* Zn7Pd8Ti in #123: DFT-r2SCAN density ρ 9.98 g/cm³, atomization energy per atom 3.57 eV atom⁻¹, density of states at the Fermi energy 0.381 per eV per atom
* Ga2AuTi3C2 in #194: DFT-r2SCAN E_form -0.7 eV atom⁻¹
* Co5Pt7 in Cm: DFT-r2SCAN density ρ 16.70 g/cm³, energy above the convex hull of competing phases 45 meV per atom, atomization energy per atom 5.38 eV atom⁻¹, density of states at the Fermi energy 0.61 per eV per atom
* Mo2W8V2O35 in #2: a fit to the RPA's screening (on r2SCAN's bands) range-separation parameter 1.27 Å⁻¹
* Ir2Nd2BaH12Te in #11: DFT-r2SCAN bulk modulus K 55 GPa
* BiSr2Li3 (0001) surface in #166: r2SCAN+rVV10 surface formation energy 0.6 J/m2
* 2H-CuYO2 in #194: DFT-r2SCAN conduction-band density of states effective mass 2.01 m_e, hole density-of-states effective mass 13.26 m_e, average hole effective mass (r2SCAN) 3.54 m_e, minimum CB to CB+1 separation ΔE_min around the CBM 0.47 eV, smallest principal value of the conduction-band effective mass tensor 0.83 m_e, largest principal value of the conduction-band effective mass tensor 0.87 m_e
* Ge2SO12Se3 in #148: r2SCAN+rVV10 shear modulus μ 48 GPa, E 117 GPa
* MgK2B4N4H20 in #88: DFT-r2SCAN density ρ 1.21 g/cm³, energy above the convex hull of competing phases 34 meV per atom, atomization energy per atom 3.49 eV atom⁻¹
* LaScB2O6 in #2: DFT-r2SCAN E_form -3.3 eV atom⁻¹
* SnRh2Te in #14: r2SCAN+rVV10 total magnetic moment per atom 0.0 μ_B/atom
* TaTlF6 in #13: r2SCANh E_form -3.2 eV atom⁻¹
* Ta10C9 in #166: DFT-r2SCAN density ρ 14.52 g/cm³, energy above the convex hull of competing phases 9 meV per atom, atomization energy per atom 8.49 eV atom⁻¹, density of states at the Fermi energy 0.26 per eV per atom
* NiAc6I10 in #2: r2SCAN+rVV10 cell volume per atom 45 Å3/atom
* Hf6C2N5 (0001) surface in #164: DFT-r2SCAN (remark: on (0001), O next to Hf, H to Hf and N) energy barrier for dissociating gaseous H2O on the surface (r²SCAN) 0.25 eV, r2SCAN activation energy for dissociation of adsorbed H2O 0.57 eV, r2SCAN saddle-point energy for H2O dissociation 0.25 eV
* Mg5PtV12O36 in P-1: DFT-HSE06 calculated VBM–CBM gap 2.1 eV
* GaFe8 (0001) surface in #164: RPBE ΔE_N (RPBE) -0.75 eV
* Zr8NiAs4Te8 in #166, compare: mixture: PBEsol against the same mixture relaxed again PBEsol decomposition energy ΔE_decomp (compound minus competing-phase mixture) 23 meV per atom
* BeAg11Mg4 in #99: DFT-r2SCAN density ρ 7.95 g/cm³, energy above the convex hull of competing phases 51 meV per atom, atomization energy per atom 2.71 eV atom⁻¹, density of states at the Fermi energy 0.25 per eV per atom
* Nb6InBe2O11 in #164: DFT-r2SCAN total magnetic moment per atom 0.0 μ_B/atom
* Ti2GeSi3 in Amm2, (113) surface, sites: 1: RPA, on RPBE's structures E_ads(H) from the RPA -0.20 eV
* ThTaN3 in R3c, (01-12) surface: DFT-r2SCAN surface formation energy 1.7 J/m2
* Ga6InNi8Hf (110) surface in #221: DFT-r2SCAN (remark: on the HfNi4InGa2 side of (110), C next to Hf, H to Hf and Ni) energy barrier for dissociating gaseous CH4 on the surface (r²SCAN) 0.58 eV, r2SCAN activation energy for dissociation of adsorbed CH4 0.88 eV, r2SCAN saddle-point energy for CH4 dissociation 0.58 eV, r2SCAN dissociative adsorption energy of CH4 (adjacent fragments) 0.08 eV
* W3Al2N6 in #182: DFT-r2SCAN bulk modulus K 300 GPa
* LiCrHfS4 in Imma, (110) surface, slab: large: the study of adsorption in HSE06 (starting from r2SCAN's structures) HSE06 adsorption energy of CO -0.69 eV
* Al3AsS3 in #36, Ge substitutional on As: the study of a defect (r2SCAN+rVV10, against HSE06's band edges, with one trapped carrier's self-interaction removed) ΔHf of the defect at EF = E_VBM + Eg/2 in its most favorable growth limit 1.05 eV
* Mg2CaAs2 in #164: DFT-r2SCAN bulk modulus K 55 GPa
* Sr4Li4Sb3As in #6: r2SCANh calculated minimum vertical gap between the valence and conduction bands 1.57 eV, calculated Eg^SOC 1.42 eV, density ρ 4.29 g/cm³, energy above the convex hull of competing phases 12 meV per atom
* InHg2NaS4 in #121: r2SCAN+rVV10 total magnetic moment per atom 0.0 μ_B/atom
* TlFeCO6Se in #146: r2SCAN+U+rVV10 E_form -1.3 eV atom⁻¹
* Sn4Ag4Ni (11-22) surface in #187, without spin polarization: DFT-r2SCAN (remark: perhaps lowered by a distortion) surface formation energy 0.7 J/m2
* LiSr8Cu3As7O32S in #6: r2SCAN+U density ρ 4.11 g/cm³, energy above the convex hull of competing phases 30 meV per atom